Simulation summary

| formula | symmetry | theory | result |
|---|---|---|---|
| potassium tetrabromoplatinate(II) (K2PtBr4) | #123 | r2SCAN+rVV10 | band-gap shift per unit pressure -93.1 meV/GPa; calculated bandgap volume deformation potential α_V 1.41 eV; calculated dE_g^dir/d ln V 1.29 eV; bulk modulus B 15.1 GPa |
| BaGeSe3 | Cmce | r2SCAN+rVV10 | volume per atom 28.9 Å³/atom |